Simulation summary

Calculations on BeCdGe2As4 (space group I-4) with EV93 yield a reciprocal of the direction-averaged inverse hole effective mass of 0.143 m0.
With GLLB-SC, we obtain for PbHg2SeTe2 (space group Cm) a reciprocal of the direction-averaged inverse hole effective mass of 0.673 m0.
Calculations on C14H8S2 (space group P21/c) (at 8 GPa) with r2SCAN+D4 yield a reciprocal of the direction-averaged inverse hole effective mass of 1.276 m0.
With r2SCAN+rVV10+SOC, we obtain for C10H14O4Pd (space group P-1) a reciprocal of the direction-averaged inverse hole effective mass of 1.996 m0.
With PBEsol, we obtain for wurtzite ZnSe (space group P63mc) (-2.25% uniaxial strain along [1-100], other dimensions held) a reciprocal of the direction-averaged inverse hole effective mass of 0.272 m0, an E(ε) − E(0) of 3.784 meV atom⁻¹ and a σ (uniaxial, tension positive) of -2.436 GPa. In the lab, unstrained ZnSe (zincblende, F-43m) shows a hole mass of 0.6 m_e.
With rVV10, we obtain for n-butane (C4H10) (remark: doubtful) a reciprocal of the direction-averaged inverse hole effective mass of 3.399 m0.
With r²SCAN, we obtain for AgCNS (space group C2/c) ((100) biaxial strain, ε = -1.5%) a reciprocal of the direction-averaged inverse hole effective mass of 1.245 m0, an E(ε) − E(0) of 0.523 meV atom⁻¹ and an average in-plane stress (tensile positive) of -0.258 GPa.
Calculations on M'-YTaO4 (space group P2/c) (applied [010]–[001] shear of +1.2%) with optB88-vdW yield a reciprocal of the direction-averaged inverse hole effective mass of 1.984 m0.